Computed values

Within HSE06+D3, PtHgCl$_6$ (C2/m) (remark: without LO-TO splitting) is found to have a highest phonon wavenumber at q = 0 (without LO–TO splitting) of 347 cm^-1.
Within LAK, TlKRb$_2$I$_4$ (P2/m) (+2.4% strain along the [100] axis, no transverse cell relaxation) is found to have a calculated lowest direct bandgap of 3.918 eV.
Within r²SCAN, CrFe$_2$Ti (P4/mmm) (remark: doubtful) is found to have a lowest ω$_{opt}$(Γ) (< 0 if imaginary) of 177.7 cm^-1.
Ag$_2$Zn$_3$Sr (P6/mmm) (at the lattice parameters of SrAu$_3$Ag$_2$) was studied in GGA-PBEsol, where its ρ$_{ab}$ (phonon-limited, 300 K) equals 19.35 μΩ cm, its 300 K lattice-scattering resistivity along c equals 12.88 μΩ cm, its λ$_e$-ph equals 0.588 and its electronic MFP λ$_e$ (T = 300 K) equals 7.279 nm.